crystal  space group  system  method  remark  result  experiment
Hf4FeCo  I422  -  r2SCAN with spin–orbit coupling  -  m_orb(Hf) for M ∥ [110] -0.007 μ_B; m_orb(Fe) for M ∥ [110] 0.014 μ_B; m_orb(Co) for M ∥ [110] 0.036 μ_B; m_orb(Hf) for M ∥ [1 −1 0] -0.007 μ_B; m_orb(Fe) for M ∥ [1 −1 0] 0.017 μ_B; m_orb(Co) for M ∥ [1 −1 0] 0.039 μ_B  -
K2Zr(BO3)2  R-3m  K on Zr's site, in the growth that favours it most  r2SCAN with HSE06 band edges  further charges may be stable  energy of defect formation with the Fermi level at the gap centre 1.30 eV  -
amorphous Ti0.7Si0.3O1.22N0.52 on 4H-SiC  -  -  DFT (r2SCAN)  a learned potential made the glass  density of the dielectric 3.204 g/cm3; insulator ε_∞ 4.787  -
Hf2VPt  P4/mmm, tetragonal  -  r2SCAN with spin–orbit coupling  -  μ_orb of Hf (spins ∥ c) -0.024 μ_B; μ_orb of V (spins ∥ c) -0.111 μ_B; orbital moment of Hf for a-axis magnetisation -0.034 μ_B; orbital moment of V for a-axis magnetisation -0.098 μ_B  -
ordered Mg0.5Hg0.5S  P3m1, trigonal  -  DFT (r2SCAN)  -  magnitude of the Hg quadrupole coupling constant 15.4 MHz; highest Hg NQR frequency 7.72 MHz  -
SrZn2As2  P-3m1, trigonal  zinc interstitial (Zn_i)  hybrid DFT (HSE06)  -  (2+/+) CTL above the VBM 0.45 eV; (2+/+) CTL below the CBM 0.70 eV; (+/0) CTL above the VBM 0.81 eV; (+/0) CTL below the CBM 0.33 eV  -
rhombohedral GeTe(11-20) on top of orthorhombic Sc2S3(001)  -  -  r2SCAN+rVV10 with HSE06 band edges  this method missed its lab check  CBM of GeTe relative to Sc2S3 0.15 eV  -
Ag2CdSnS4  Pm, monoclinic  -  HSE06 with spin–orbit coupling  -  σ/τ (no doping, third principal direction, T = 300 K) 0.00026 ×10¹⁸ per Ω m s; σ/τ (no doping, third principal direction, T = 600 K) 0.044 ×10¹⁸ per Ω m s; σ/τ (no doping, third principal direction, T = 900 K) 0.30 ×10¹⁸ per Ω m s  -
tetragonal LaFeAsO (113) surface  -  outermost layer Fe2As1.5 (out of Fe2As2), subsurface La, from the bulk band edges  hybrid DFT (HSE06)  -  surface ionization potential 4.3 eV  -
MgPt3Ga3  R-3  -  DFT (r2SCAN)  -  platinum electric field gradient (V_zz) 14.3 ×10²¹ V/m²; EFG asymmetry (Pt) 0.26  -
CaPt4In  F-43m, cubic  -  DFT (r2SCAN)  -  platinum electric field gradient (V_zz) -27.1 ×10²¹ V/m²; EFG asymmetry (Pt) 0.00  -
CoRh2InB  P4/mmm, tetragonal  -  r2SCAN with spin–orbit coupling  -  magnetocrystalline anisotropy constant 0.52 MJ/m³; magnetic anisotropy ΔE 0.21 meV per magnetic atom  -
P21/m V2O5(001) on I41/a BaAu2O4(100)  -  -  r2SCAN+rVV10 with HSE06 band edges  -  VBM of V2O5 relative to BaAu2O4 -1.57 eV; CBM of V2O5 relative to BaAu2O4 -1.74 eV  -
Zr2Ir  Pnma, orthorhombic  -  DFT (r2SCAN)  -  iridium electric field gradient (V_zz) 14.7 ×10²¹ V/m²; EFG asymmetry (Ir) 0.14; magnitude of the Ir quadrupole coupling constant 291 MHz; highest Ir NQR frequency 146 MHz  -
MgP2  Cmce, orthorhombic  free holes  r2SCAN with spin–orbit coupling  The undoped crystal's own electrons and holes change the coefficient by 10 μV/K or more up to 10¹⁸ per cm³ at 900 K, and the second set's often at heavier doping and lower temperature too. Those values hang on the gap, and on giving electrons and holes the same relaxation time. r2SCAN usually makes a gap too narrow. HSE06 gives these bands a gap of 1.30 eV  largest ratio of power factor to scattering time at 600 K 20 ×10¹⁰ W/(m K² s); largest ratio of power factor to scattering time at 900 K 41 ×10¹⁰ W/(m K² s)  -
BaCaMgSb2  Cmc21, orthorhombic  -  r2SCAN with spin–orbit coupling  The undoped crystal's own electrons and holes change the coefficient by 10 μV/K or more up to 10¹⁸ per cm³ at 600 K and up to 10¹⁹ at 900 K, and the second set's often at heavier doping and lower temperature too. Those values hang on the gap, and on giving electrons and holes the same relaxation time. r2SCAN usually makes a gap too narrow. HSE06 gives these bands a gap of 0.63 eV  undoped Seebeck coefficient at room temperature in the density-of-states scattering model 70 μV/K; undoped Seebeck coefficient at 600 K in the density-of-states scattering model -18 μV/K; undoped Seebeck coefficient at 900 K in the density-of-states scattering model -51 μV/K  -
Rb2Si2O5  C2/c, monoclinic  electrons as charge carriers  HSE06 with spin–orbit coupling  -  largest ratio of power factor to scattering time at 600 K 8.0 ×10¹⁰ W/(m K² s)  -
Sc3Zr3IrTe2  P-62m, hexagonal  -  DFT (r2SCAN)  -  iridium electric field gradient (V_zz) 38.1 ×10²¹ V/m²; EFG asymmetry (Ir) 0.00; magnitude of the Ir quadrupole coupling constant 752 MHz; highest Ir NQR frequency 376 MHz  -
Sc12Co6Te  Im-3, cubic  -  DFT (r2SCAN)  -  Weiss temperature θ_W 131 K  -
IrMoSe4  P1, triclinic  -  r2SCAN+rVV10  -  in-plane electron mass 2.1 m0; electron DOS mass m_de 5.6 m0; effective DOS N_c (T = 300 K) 3.3e+20 cm^-3; CB1–CB2 separation 0.13 eV; hole effective mass m_p* 1.8 m0; effective hole mass in the layer plane 1.6 m0  -
Ca5PdAu2  Pbam, orthorhombic  -  DFT (r2SCAN)  -  magnitude of the Au quadrupole coupling constant 79.9 MHz; highest Au NQR frequency 40.6 MHz  -
α-quartz-type BeF2  -  at 300 K  DFT (r2SCAN)  -  50% thermal conductivity accumulation frequency at 100 nm grain size 98 cm^-1  -
Co3S8  R-3, rhombohedral  -  hybrid DFT (HSE06)  -  calculated band gap 0.5 eV  -
MgCu2  Fd-3m  -  DFT (LDA)  -  bulk modulus B 117 GPa  bulk modulus 88 GPa